hexagonal Hg2La (P6/mmm), neutral O interstitial defect (O_i), La-rich chemical potentials, 36 atoms per supercell, biaxial ε∥ = -1% in (0001); DFT (PBEsol) (remark: doubtful); formation energy E_f: -3.41 eV
rhombohedral GeBi2Te4 (R-3m), neutral Bi-on-Ge antisite (Bi_Ge), 28-atom supercell, referenced to the pure elements; optB88-vdW; formation energy E_f: 0.33 eV